formula	symmetry	method	result
Mg8Sr3Na	R3m	r2SCAN meta-GGA	bare Drude plasma energy 3.97 eV; energy of the lowest-lying plasmon 9.41 eV; −ε′/ε″ (633 nm) 1.9; αs (opaque sample) 22 %; visible light transmittance of a 10 nm film 45 %; hyperbolic spectral bandwidth Δ(ħω) 0.00 eV
Pt3Pd5	R-3m	r2SCAN meta-GGA	bare Drude plasma energy 6.66 eV; smallest eigenvalue of the unscreened plasma frequency tensor 6.44 eV; −ε′/ε″ (633 nm) 1.1; αs (opaque sample) 21 %; visible light transmittance of a 10 nm film 20 %; hyperbolic spectral bandwidth Δ(ħω) 0.00 eV
MoNiPt2	I4/mmm	r2SCAN meta-GGA	bare Drude plasma energy 4.76 eV; smallest eigenvalue of the unscreened plasma frequency tensor 3.76 eV; αs (opaque sample) 36 %; visible light transmittance of a 10 nm film 9 %; hyperbolic spectral bandwidth Δ(ħω) 0.00 eV; average interband ε₂ between 800 and 2500 nm 43
AgCu3	R-3m	r2SCAN meta-GGA	bare Drude plasma energy 8.81 eV; smallest eigenvalue of the unscreened plasma frequency tensor 8.50 eV; −ε′/ε″ (633 nm) 1.7; αs (opaque sample) 18 %; visible light transmittance of a 10 nm film 44 %; hyperbolic spectral bandwidth Δ(ħω) 0.00 eV
La2Se5	Cmcm	r²SCAN+rVV10	bare Drude plasma energy 5.79 eV; smallest eigenvalue of the unscreened plasma frequency tensor 0.06 eV; energy of the lowest-lying plasmon 2.59 eV; transparency window width above the plasmon energy 0.00 eV; −ε′/ε″ (633 nm) 1.3; αs (opaque sample) 42 %
Zr2Sc3CaN6	C2/m	r2SCAN meta-GGA	bare Drude plasma energy 3.95 eV; smallest eigenvalue of the unscreened plasma frequency tensor 3.42 eV; energy of the lowest-lying plasmon 1.48 eV; transparency window width above the plasmon energy 0.77 eV; αs (opaque sample) 62 %; visible light transmittance of a 10 nm film 77 %
Y3NS2	P-3m1	r2SCAN meta-GGA	bare Drude plasma energy 5.00 eV; smallest eigenvalue of the unscreened plasma frequency tensor 4.72 eV; energy of the lowest-lying plasmon 2.35 eV; transparency window width above the plasmon energy 0.34 eV; −ε′/ε″ (633 nm) 2.2; αs (opaque sample) 34 %
Pd6Cu2Al	Fmmm	r2SCAN meta-GGA	bare Drude plasma energy 6.03 eV; smallest eigenvalue of the unscreened plasma frequency tensor 5.91 eV; −ε′/ε″ (633 nm) 0.56; αs (opaque sample) 34 %; visible light transmittance of a 10 nm film 29 %; hyperbolic spectral bandwidth Δ(ħω) 0.00 eV
In2RhCa8	C2/m	r2SCAN meta-GGA	bare Drude plasma energy 2.03 eV; smallest eigenvalue of the unscreened plasma frequency tensor 1.78 eV; energy of the lowest-lying plasmon 10.02 eV; −ε′/ε″ (633 nm) 0.42; αs (opaque sample) 44 %; visible light transmittance of a 10 nm film 36 %
Sn2PdRuMg2Li2	P-4m2	r2SCAN meta-GGA	bare Drude plasma energy 5.07 eV; smallest eigenvalue of the unscreened plasma frequency tensor 4.41 eV; energy of the lowest-lying plasmon 15.46 eV; −ε′/ε″ (633 nm) 0.57; αs (opaque sample) 37 %; visible light transmittance of a 10 nm film 50 %
AlPd4Sc2Y	R-3m	r2SCAN meta-GGA	bare Drude plasma energy 3.62 eV; energy of the lowest-lying plasmon 11.97 eV; −ε′/ε″ (633 nm) 0.54; αs (opaque sample) 40 %; visible light transmittance of a 10 nm film 42 %; hyperbolic spectral bandwidth Δ(ħω) 0.00 eV
Al7PdLa2	P-4m2	r2SCAN meta-GGA	bare Drude plasma energy 2.91 eV; smallest eigenvalue of the unscreened plasma frequency tensor 2.10 eV; energy of the lowest-lying plasmon 13.58 eV; −ε′/ε″ (633 nm) 0.30; αs (opaque sample) 37 %; visible light transmittance of a 10 nm film 19 %
Ga2ZnIrSr	P4/mmm	r2SCAN meta-GGA	bare Drude plasma energy 2.89 eV; energy of the lowest-lying plasmon 12.82 eV; αs (opaque sample) 61 %; visible light transmittance of a 10 nm film 32 %; hyperbolic spectral bandwidth Δ(ħω) 0.00 eV; average interband ε₂ between 800 and 2500 nm 6.1
ordered PdGe0.5Si0.5	Pmc21	r2SCAN meta-GGA	bare Drude plasma energy 5.22 eV; smallest eigenvalue of the unscreened plasma frequency tensor 4.73 eV; energy of the lowest-lying plasmon 18.40 eV; αs (opaque sample) 43 %; visible light transmittance of a 10 nm film 22 %; hyperbolic spectral bandwidth Δ(ħω) 0.00 eV
HfFeAl	Imma	r2SCAN meta-GGA	bare Drude plasma energy 3.93 eV; smallest eigenvalue of the unscreened plasma frequency tensor 3.11 eV; energy of the lowest-lying plasmon 18.23 eV; −ε′/ε″ (633 nm) 0.04; αs (opaque sample) 42 %; visible light transmittance of a 10 nm film 25 %
Nb14WPt	Cmmm	r2SCAN meta-GGA	bare Drude plasma energy 5.76 eV; smallest eigenvalue of the unscreened plasma frequency tensor 5.05 eV; energy of the lowest-lying plasmon 11.24 eV; −ε′/ε″ (633 nm) 0.33; αs (opaque sample) 31 %; visible light transmittance of a 10 nm film 18 %
La4GeBiSe2	P2/m	r²SCAN+rVV10	bare Drude plasma energy 3.09 eV; smallest eigenvalue of the unscreened plasma frequency tensor 2.98 eV; energy of the lowest-lying plasmon 0.82 eV; transparency window width above the plasmon energy 0.00 eV; αs (opaque sample) 65 %; visible light transmittance of a 10 nm film 48 %
KPb2Cl6	P42/mnm	r²SCAN+rVV10	bare Drude plasma energy 1.56 eV; smallest eigenvalue of the unscreened plasma frequency tensor 0.52 eV; energy of the lowest-lying plasmon 0.94 eV; interband transition threshold 1.79 eV; transparency window width above the plasmon energy 0.85 eV; αs (opaque sample) 87 %
SnGaMg6	P4/mmm	r2SCAN meta-GGA	bare Drude plasma energy 7.11 eV; smallest eigenvalue of the unscreened plasma frequency tensor 7.00 eV; energy of the lowest-lying plasmon 12.33 eV; −ε′/ε″ (633 nm) 0.74; αs (opaque sample) 24 %; visible light transmittance of a 10 nm film 14 %
GaAg3Sr2	Fmmm	r2SCAN meta-GGA	bare Drude plasma energy 3.85 eV; smallest eigenvalue of the unscreened plasma frequency tensor 3.23 eV; energy of the lowest-lying plasmon 8.37 eV; −ε′/ε″ (633 nm) 1.3; αs (opaque sample) 32 %; visible light transmittance of a 10 nm film 44 %
AlMn6Ge	P4/mmm	r2SCAN meta-GGA	bare Drude plasma energy 3.47 eV; energy of the lowest-lying plasmon 17.52 eV; αs (opaque sample) 44 %; visible light transmittance of a 10 nm film 24 %; average interband ε₂ between 800 and 2500 nm 36
Sn2Au6Sr	P4/mmm	r2SCAN meta-GGA	bare Drude plasma energy 4.99 eV; smallest eigenvalue of the unscreened plasma frequency tensor 4.47 eV; energy of the lowest-lying plasmon 10.55 eV; αs (opaque sample) 35 %; visible light transmittance of a 10 nm film 19 %; hyperbolic spectral bandwidth Δ(ħω) 0.00 eV
SnGaHf4N2	P-6m2	r2SCAN meta-GGA	bare Drude plasma energy 4.87 eV; smallest eigenvalue of the unscreened plasma frequency tensor 3.36 eV; energy of the lowest-lying plasmon 16.52 eV; αs (opaque sample) 42 %; visible light transmittance of a 10 nm film 21 %; hyperbolic spectral bandwidth Δ(ħω) 0.00 eV
Y6GeSe2S3	C2/m	r2SCAN meta-GGA	bare Drude plasma energy 4.24 eV; smallest eigenvalue of the unscreened plasma frequency tensor 4.18 eV; energy of the lowest-lying plasmon 1.88 eV; transparency window width above the plasmon energy 0.00 eV; αs (opaque sample) 47 %; visible light transmittance of a 10 nm film 64 %
Ga10Hf11	I4/mmm	r2SCAN meta-GGA	bare Drude plasma energy 1.37 eV; smallest eigenvalue of the unscreened plasma frequency tensor 1.24 eV; energy of the lowest-lying plasmon 17.12 eV; αs (opaque sample) 45 %; visible light transmittance of a 10 nm film 22 %; hyperbolic spectral bandwidth Δ(ħω) 0.00 eV
Cu3NiLa2Si4	P-4m2	r2SCAN meta-GGA	bare Drude plasma energy 4.87 eV; smallest eigenvalue of the unscreened plasma frequency tensor 4.74 eV; energy of the lowest-lying plasmon 15.10 eV; αs (opaque sample) 47 %; visible light transmittance of a 10 nm film 32 %; hyperbolic spectral bandwidth Δ(ħω) 0.00 eV
Pt2Mg4LaSr	Amm2	r2SCAN meta-GGA	bare Drude plasma energy 3.13 eV; smallest eigenvalue of the unscreened plasma frequency tensor 2.31 eV; energy of the lowest-lying plasmon 10.25 eV; −ε′/ε″ (633 nm) 0.38; αs (opaque sample) 38 %; visible light transmittance of a 10 nm film 32 %
MoTaTe4	Pmn21	r²SCAN+rVV10	bare Drude plasma energy 2.27 eV; smallest eigenvalue of the unscreened plasma frequency tensor 1.29 eV; energy of the lowest-lying plasmon 18.92 eV; αs (opaque sample) 58 %; visible light transmittance of a 10 nm film 39 %; hyperbolic spectral bandwidth Δ(ħω) 0.00 eV
Rh2Mg4Y	P42/mnm	r2SCAN meta-GGA	bare Drude plasma energy 4.39 eV; smallest eigenvalue of the unscreened plasma frequency tensor 4.15 eV; energy of the lowest-lying plasmon 10.92 eV; −ε′/ε″ (633 nm) 0.56; αs (opaque sample) 34 %; visible light transmittance of a 10 nm film 27 %
Sc3PdAl3Si2	P-62m	r2SCAN meta-GGA	bare Drude plasma energy 3.16 eV; smallest eigenvalue of the unscreened plasma frequency tensor 2.59 eV; energy of the lowest-lying plasmon 15.84 eV; αs (opaque sample) 48 %; visible light transmittance of a 10 nm film 20 %; hyperbolic spectral bandwidth Δ(ħω) 0.00 eV
Co2NiPdN	P4/mmm	r2SCAN meta-GGA	bare Drude plasma energy 2.87 eV; αs (opaque sample) 45 %; visible light transmittance of a 10 nm film 27 %; hyperbolic spectral bandwidth Δ(ħω) 0.00 eV; average interband ε₂ between 800 and 2500 nm 34
Ag6LaSi2	P4/mmm	r2SCAN meta-GGA	bare Drude plasma energy 4.90 eV; smallest eigenvalue of the unscreened plasma frequency tensor 4.60 eV; energy of the lowest-lying plasmon 10.57 eV; −ε′/ε″ (633 nm) 0.29; αs (opaque sample) 36 %; visible light transmittance of a 10 nm film 30 %